DFT results

HSE06 ΔSCF on r2SCAN+rVV10 geometries gives a C atom (bonded to N and 3 C; one of 2 alike) of intact adsorbed SiH2(NHtBu)2 on fluorinated m-HfO₂(1̄11) slab with 18.3 F atoms per nm² of surface (coverage 0.76 per nm²) (remark: not checked against measurements; the surface is metastable, as it has a lower form; a bond of the surface opens) a core-level C 1s binding-energy shift (relative to C bonded to N and 3 C in gaseous SiH2(NHtBu)2) of 0.03 eV.
optB88-vdW on rev-vdW-DF2 geometries gives an ordered monolayer of the amine C4H11N (R-NH2 → RNH2*, R = butyl) on adsorbate-free β-phase Ga₂O₃(010) (4.37 molecules per nm², 3 per cell) (remark: this kind of calculation missed its lab check; such changes were mostly too negative; includes a rearrangement of the surface) a coating-induced work function change Δφ from the vacuum level shift under flat-band conditions of -2.45 eV.
HSE06 hybrid DFT predicts that a pair made of Sb incorporated on the Ge sublattice and an O vacancy in rutile GeO₂ [P4₂/mnm] (in its lowest form at each charge) (remark: the pair may not be bound; not checked against measurements) has a V_rel (q = +3, EF = VBM) of 11.0 Å³, a relaxation volume in charge state +3 with the Fermi level at the conduction band minimum of 36.4 Å³, a gradient of formation energy against tensile biaxial strain, (001) plane, charge +3, p-type limit (EF at VBM) of -166 meV/% and a slope of defect formation energy vs. tensile strain, uniaxial stress along [100], charge +3, Fermi level at the valence band edge of -46 meV/%.
DFT (PBEsol) gives the band of the Si-O stretch of O bonded to Ru and Si (one mode per cell) at the reacting site after the step O-Ru(C5H5)* + H2O → O-Ru(OH)* + CpH (earlier: RuCp2 binds at O-H and loses Cp as CpH) on α-cristobalite SiO₂(101) slab bearing 4.9 single silanols (≡Si-OH) per square nanometer of surface (1.6 nm² cell) (remark: such values missed their lab check in r2SCAN+rVV10; the product may have lower forms) a vibrational frequency in the harmonic approximation of 956 cm⁻¹.
PBE0-D3(BJ)/SMD//B3LYP-D4 gives the aqueous reaction Si(OH)₃-OH + HF₂⁻ (Si–O bond scission) (2 further explicit waters, etchant at 1 mol/L, associative path) (remark: this method missed its lab check; the change with temperature is unreliable) a log₁₀(k_TST/s⁻¹) per bond (80 °C, [etchant] = 1 M) of 4.5.
rev-vdW-DF2//r2SCAN+rVV10 gives the reaction O-H* + SiH3(NiPr2) → O-SiH3* + HNiPr2 (first ligand exchange) on hydroxylated anatase TiO2(001), with 4.7 terminal OH per nm² (1.28 nm² cell) (remark: r2SCAN+rVV10 missed its lab check on barriers; a barrierless path may exist; a higher saddle may lie on the way; the saddle covers only a later part of the step) an activation energy relative to the initial point of the path of 0.08 eV, an apparent activation energy (TS relative to the separated reactants) of -0.82 eV and an Ea,overall incl. desorption (largest energy increase from any state to a later one) of 0.34 eV.
HSE06 hybrid DFT predicts that substitutional C on an Hf site near the amorphous HfO₂/amorphous SiO₂ interface (0.1 Å into the amorphous SiO2 from interface 2, at a site bonded to 7 O, Fermi level at the VBM of amorphous HfO2, against graphite and hcp Hf) (remark: one site in one model; includes a wider rearrangement of the stack; a hybrid's energy for a metal is a doubtful reference; not checked against measurements) has an E^f (q = +1) of 7.08 eV.
rev-vdW-DF2 gives an ordered monolayer of the phosphonic acid C11H26NO3P (R-PO(OH)2 → RPO3H* + ½ H2, R = 11-aminoundecyl) on bare Ta(110) (5.21 molecules per nm², 2 per cell) (remark: this kind of calculation missed its lab check; such tilts were far too large) a mean polar angle of the tail axes w.r.t. the surface normal of 26 deg.